Calculated properties

## amorphous InGaZnO4, Zn atom (bonded to 4 O; 3.59 Å from the defect) at interstitial H (charge -1; as a hydroxyl; nearest metals Zn at 2.2 Å, Zn at 2.3 Å, Ga at 2.4 Å, In at 2.7 Å and In at 3.0 Å)
r2SCAN meta-GGA results
remark: such values missed their lab check; a learned potential made the glass; it may ionize in a larger cell; metals trap two of the electrons, and in HSE06 such forms are almost never as stable as charge +1; includes a lasting rearrangement of the glass
⁶⁷Zn NMR quadrupolar coupling parameter C_Q: -26.0 MHz
electric field gradient asymmetry parameter: 0.70